DFT results

Q: What does r2SCAN give for Sr2ZnI6 in Pc?
A: The D_calc is 4.47 g/cc, the decomposition energy ΔE_d (compound minus competing phases) is 69 meV/atom and the E_coh per atom is 2.87 eV per atom.

Task: estimate the r²SCAN+rVV10 result for ferrous thiocyanate in C2/m.
Answer: D_calc 2.86 g/cc, decomposition energy ΔE_d (compound minus competing phases) 385 meV/atom and E_coh per atom 5.02 eV per atom

Task: estimate the r²SCAN+rVV10 result for Sc₂WN₄ in Imma.
Answer: D_calc 6.35 g/cc, decomposition energy ΔE_d (compound minus competing phases) 32 meV/atom and E_coh per atom 6.63 eV per atom

Task: estimate the r2SCAN result for V₅W₂B₄C₅ in P-6m2 (no spin).
Answer: D_calc 8.52 g/cc, E_coh per atom 6.89 eV per atom and total DOS at the Fermi energy 0.426 per eV per atom

Task: estimate the r2SCAN result for ZnTa₂O₅ in I4₁/amd.
Answer: D_calc 8.39 g/cc, decomposition energy ΔE_d (compound minus competing phases) 333 meV/atom, E_coh per atom 6.32 eV per atom and total DOS at the Fermi energy 0.31 per eV per atom

Q: What does r2SCAN give for Ta₂ReOs in Fm-3m?
A: The D_calc is 19.12 g/cc, the decomposition energy ΔE_d (compound minus competing phases) is 28 meV/atom, the E_coh per atom is 8.32 eV per atom and the total DOS at the Fermi energy is 0.61 per eV per atom.

Q: What does r2SCAN give for Sc2ZrRu in Fm-3m?
A: The D_calc is 6.06 g/cc, the E_coh per atom is 5.03 eV per atom and the total DOS at the Fermi energy is 1.384 per eV per atom.

Task: estimate the r²SCAN+rVV10 result for WOI2 in C2/m.
Answer: D_calc 6.84 g/cc, decomposition energy ΔE_d (compound minus competing phases) 145 meV/atom, E_coh per atom 4.32 eV per atom and total DOS at the Fermi energy 0.27 per eV per atom

Task: estimate the r²SCAN+rVV10 result for BiSb₂S₅ in Imm2.
Answer: D_calc 5.05 g/cc, decomposition energy ΔE_d (compound minus competing phases) 16 meV/atom and E_coh per atom 3.27 eV per atom

Q: What does r²SCAN+U give for La₃TiO₆ in P2₁/c?
A: The D_calc is 6.24 g/cc and the decomposition energy ΔE_d (compound minus competing phases) is 109 meV/atom.

Task: estimate the HSE06+D3 result for Ti₈RuCu₂Te in P-1.
Answer: D_calc 6.80 g/cc

Q: What does r2SCAN give for Sr₄CoFeN₄ in P2₁/m?
A: The D_calc is 4.62 g/cc, the decomposition energy ΔE_d (compound minus competing phases) is 42 meV/atom and the E_coh per atom is 4.27 eV per atom.

Task: estimate the r2SCAN result for CdGaAsPo in P3m1.
Answer: D_calc 6.51 g/cc, E_coh per atom 2.47 eV per atom and total DOS at the Fermi energy 0.104 per eV per atom

Task: estimate the r²SCAN+U result for NiCoO₂ in R-3m.
Answer: D_calc 6.61 g/cc

Task: estimate the r2SCAN result for LaMgNiN₃ in C2/m.
Answer: D_calc 4.49 g/cc, decomposition energy ΔE_d (compound minus competing phases) 187 meV/atom, E_coh per atom 4.70 eV per atom and total DOS at the Fermi energy 0.17 per eV per atom

Q: What does r²SCAN+U give for La4Ti2O9 in P2/c?
A: The D_calc is 6.46 g/cc and the decomposition energy ΔE_d (compound minus competing phases) is 80 meV/atom.